{"compound": "a free-standing (001) film of 2 cation layers cut from polar orthorhombic (Pca21) ZrO2", "system": "polar axis c, with 2 H2O taken up on each face and 1 × (H⁺ taken off on the positive face and H⁺ added on the negative face) per 27 Å² cell", "method": "r2SCAN+rVV10", "remark": "not checked against measurements", "mean cation–O bond length for 2-coordinate O on the positively polarized surface [Å]": 2.02, "mean net Bader charge of O coordinated to 2 metal atoms at the positive polar face [e]": -1.29, "mean length of the bonds from OH to its 2 coordinating metal ions at the positive polar termination [Å]": 2.18, "average Bader charge of OH coordinated to 2 cations on the positively polarized surface [e]": -0.68}
{"compound": "antipolar o-Hf0.5Zr0.5O2 (100) film (Pbca, freestanding, 12 cation layers thick)", "system": "10.0 x 5.2 x 5.1 Å reference cell for hkl, interleaved Hf and Zr planes, uncovered surfaces", "method": "r2SCAN+rVV10", "remark": "not checked against measurements", "mean bond distance from surface O to its 2 nearest-neighbor cations [Å]": 1.98, "average Bader charge of 2-fold coordinated surface O [e]": -1.23, "mean bond distance from surface O to its 4 nearest-neighbor cations [Å]": 2.22, "average Bader charge of 4-fold coordinated surface O [e]": -1.37}
{"compound": "unsupported (-111) nanosheet comprising 10 cationic layers of m-HfO2 (P21/c)", "system": "clean surface", "method": "r2SCAN+rVV10", "remark": "not checked against measurements", "mean bond distance from surface O to its 2 nearest-neighbor cations [Å]": 1.97, "average Bader charge of 2-fold coordinated surface O [e]": -1.21, "mean bond distance from surface O to its 3 nearest-neighbor cations [Å]": 2.13, "average Bader charge of 3-fold coordinated surface O [e]": -1.33, "mean bond distance from surface O to its 4 nearest-neighbor cations [Å]": 2.18, "average Bader charge of 4-fold coordinated surface O [e]": -1.35}
{"compound": "unsupported (11-20) slab of corundum-type α-Al2O3 (space group R-3c) containing 2 cation layers", "system": "4.8 x 4.8 x 13.0 Å reference cell for hkl, uncovered surfaces", "method": "r2SCAN+rVV10", "remark": "not checked against measurements; it may have no barrier to the lower form; only metastable", "mean bond distance from surface O to its 2 nearest-neighbor cations [Å]": 1.72, "average Bader charge of 2-fold coordinated surface O [e]": -1.62, "mean bond distance from surface O to its 3 nearest-neighbor cations [Å]": 1.84, "average Bader charge of 3-fold coordinated surface O [e]": -1.65, "mean bond distance from surface O to its 4 nearest-neighbor cations [Å]": 1.94, "average Bader charge of 4-fold coordinated surface O [e]": -1.69}
{"compound": "a free-standing (110) film of 8 cation layers cut from anatase (I41/amd) TiO2", "system": "bare", "method": "r2SCAN+rVV10", "remark": "not checked against measurements", "mean bond distance from surface O to its 2 nearest-neighbor cations [Å]": 1.85, "average Bader charge of 2-fold coordinated surface O [e]": -1.08, "mean bond distance from surface O to its 3 nearest-neighbor cations [Å]": 1.95, "average Bader charge of 3-fold coordinated surface O [e]": -1.17}